HSE06 predicts that SnGe$_4$Se$_3$Te$_2$ in I4mm, tetragonal has a calculated bandgap of 0.64 eV.
rMS-RPBEl gives Al substituting for Nb in HfNbTe4 in P-3m1 (1 in 4) a D(E) averaged from about 0.4 eV below to about 0.4 eV above E$_F$ of 0.415 states/eV per atom.
r2SCAN+D3(BJ)-ATM gives Ti$_3$GaC in Cmcm, orthorhombic a heat of formation of -0.80 eV per atom.
MEAM (force field) predicts that CoPt4 in R-3m has a K$_0$ of 272 GPa.
HSE06 predicts that a Cd$_{Ag}$ center (12-fold site) in Ag$_3$Cu$_4$ in I4/mmm, tetragonal (1-in-15 replacement) has a D(E) averaged from about 0.4 eV below to about 0.4 eV above E$_F$ of 0.231 states/eV per atom.
r2SCAN+D3(BJ)+SOC predicts that the (10$\bar{1}$0) surface plane of Y$_3$PtAl$_3$Ge$_2$ in P$\bar{6}$2m, hexagonal (t$_{film}$ = 6.0 Å) has a surface energy per unit area of 1.39 J m-2.
r²SCAN gives the (10$\bar{1}$1) surface plane of ScCo$_6$Ge$_4$Si$_2$ in P6/mmm, hexagonal (t$_{film}$ = 11.2 Å) a vacuum work function of 4.93 eV.
TASK predicts that a 2D slab of Mo$_2$S$_2$SeTe in Pm, monoclinic (1 monolayer) has a calculated smallest direct gap of 1.583 eV.
r²SCAN gives a Ga$_{i}^{×}$ center in Ga$_3$P$_2$As in P3m1, trigonal (48-atom supercell) a displacement d$_{max}$ of the most displaced host atom of 0.210 Å.
HISS+SOC gives a neutral Mo vacancy in ZrWMo2S8 in P-6m2 (36-atom cell) a D(E) averaged from about 0.4 eV below to about 0.4 eV above E$_F$ of 0.100 states/eV per atom.
PBEsol gives an In$_{Sn}$ center in BaSnO$_3$ in P4/mmm, tetragonal (25% In doping, -3% biaxial strain in the (001) plane) (remark: doubtful) a total spin magnetic moment of the cell of 0.429 Bohr magnetons and a maximum atom-resolved spin moment of 0.047 Bohr magnetons.
r²SCAN gives In$_3$Al$_2$P$_5$ in C2/m, monoclinic an a of 12.51 Å, a cell length b of 3.757 Å and a unit-cell parameter c of 9.260 Å.
r²SCAN gives a Zn$_{Hf}$ center in HfSi$_2$ in C2/c, monoclinic (1-in-10 replacement) a D(E) averaged from about 0.4 eV below to about 0.4 eV above E$_F$ of 0.212 states/eV per atom.
r2SCAN+rVV10+SOC gives Ca substituting for K in KLaTa2O6 in Fm-3m (1 in 4) a substitutional energy of 0.09 eV.
PBEsol gives the (110) surface plane of Mg$_4$La$_2$AuAg in Amm2, orthorhombic (t$_{film}$ = 4.0 Å) a surface energy per unit area of 0.98 J m-2.
HSE06 gives a Ta$_{Sc}$ center in ScPt$_2$Zn$_3$ in P6/mmm, hexagonal (1-in-6 replacement) a D(E) averaged from about 0.4 eV below to about 0.4 eV above E$_F$ of 0.377 states/eV per atom.